Simulation summary

Cu$_2$WO$_4$ (space group P$\bar{1}$, No. 2)
functional: DFT (r2SCAN)
lattice thermal conductivity along the most conductive direction at 300 K (BTE, r2SCAN): 1.68 W m-1 K-1

Gd$_3$InO$_6$ (12$\bar{3}$2) surface (space group R$\bar{3}$, No. 148)
functional: DFT (r2SCAN)
γ$_{surf}$: 1.34 J m⁻²

Sr$_4$Ir$_2$O$_9$ (space group P$\bar{3}$m1, No. 164)
functional: DFT (r2SCAN)
remark: the magnetic order is undecided
net spin moment: 0.27 μB/atom

LiYMgTeO6 (space group P21), no spin
functional: DFT (r2SCAN)
E$_{form}$: -2.46 eV per atom